DFT results

PBEsol run on CaZnSeTe (P3m1) finished: calculated density = 4.107 g cm⁻³, mean NN distance = 2.585 Å, unit-cell edge length a = 4.471 Å, cell length c = 7.288 Å, Ca-site bond length averaged over the 4 nearest neighbours = 2.834 Å
RPBE run on monoclinic Sc5YN6 (C2/m, No. 12) finished: average DOS within approximately ±0.4 eV of the Fermi level = 0.036 states/eV per atom